With PET-MAD-S 1.6 (machine-learned potential), we obtain for TiHf2CN2 in Pm a formation energy from the elements of -1.70 eV per atom.
Calculations on ZrHfN2 in P-6m2 (-1% uniaxial strain parallel to [0001]) with r2SCAN yield a lattice parameter a of 3.165 Å, a unit cell dimension c of 21.59 Å, a density of 10.55 g/cm³, an average nearest-neighbor distance of 2.265 Å, a shortest N–neighbor distance in the first coordination shell of 2.252 Å and a first-shell N bond distance (max.) of 2.291 Å.
Calculations on rhombohedral AlBiO3 in R3c ((0001)-plane biaxial strain: -2.25%) with r2SCAN (remark: doubtful) yield a shortest Bi–neighbor distance in the first coordination shell of 2.316 Å and a first-shell Bi bond distance (max.) of 2.484 Å.
With PBEsol, we obtain for MgMnTe2 in P3m1 (on the lattice of MgZnTe2) an average nearest-neighbor distance of 2.680 Å and an average distance from the Mn site to its 4 nearest neighbors of 2.673 Å.